EuGaO₃ (C2/m, no. 12) by GGA-PBEsol -> mean distance from the Eu site to its 7 nearest neighbours 2.360 Å